{"formula": "monoclinic NiFeP₂S₂", "sg": "P2₁/c", "xc": "HSE", "computed band gap [eV]": 0.12}
{"formula": "monoclinic Cs₂CaSnO₄", "sg": "P2₁/m", "xc": "r²SCAN", "electronic permittivity by r2SCAN": 3.12}
{"formula": "B20 PdGa", "xc": "r²SCAN", "magnetic moment [μB per atom]": 0.00}
{"formula": "tetragonal YNiC", "sg": "I4₁md", "xc": "r²SCAN", "computed band gap [eV]": 0.00}
{"formula": "hexagonal Zr₆CoSb₂", "sg": "P6̄2m", "case": "wavelength: 633, thickness: 10", "xc": "r²SCAN", "yellowness b*": 6, "chroma C*": 7, "share of sunlight that a flat surface absorbs [%]": 45, "transmittance of daylight through a film 10 nm thick [%]": 24, "width of the hyperbolic range of photon energy [eV]": 0.00, "contrast of the reflectance between polarisations at 633 nm [points]": 7}
{"formula": "trigonal Sr₂MgH₆", "sg": "P3̄m1", "xc": "G0W0 with spin-orbit coupling", "computed band gap [eV]": 4.87}
{"formula": "trigonal CuNb₂Se₄", "sg": "P3m1", "xc": "linear response in r²SCAN", "electron-phonon coupling λ": 1.08}
{"formula": "cubic InF₃", "sg": "Pm3̄m", "xc": "r²SCAN", "remark": "without LO-TO splitting", "highest zone-center phonon [cm⁻¹]": 549}
{"formula": "rhombohedral Cs₄CdP₂", "sg": "R3̄m", "xc": "r²SCAN+rVV10", "volume [Å³ per atom]": 44.2}
{"formula": "AgOCN", "sg": "P21/m", "xc": "r²SCAN+D4", "magnetic moment [μB per atom]": 0.00}
{"formula": "K2PtSe2", "sg": "Immm", "case": "temperature: 300", "xc": "Boltzmann equation in PET-MAD, on a structure that the potential relaxed and DFT didn't", "share of the lattice thermal conductivity that is tunnelling between modes at 300 K by the Boltzmann equation in a learned potential [%]": 3, "share of the heat-carrying phonons' scattering that is by four-phonon collisions at 300 K by the Boltzmann equation in a learned potential [%]": 12, "free path beyond which half of the heat is carried at 300 K by the Boltzmann equation in a learned potential [nm]": 22.4}
{"formula": "ZrTiNbAs", "sg": "Cmcm", "xc": "r²SCAN", "density [g/cm³]": 7.09, "energy above competing phases [meV/atom]": 71, "states at Fermi level [per eV per atom]": 0.70}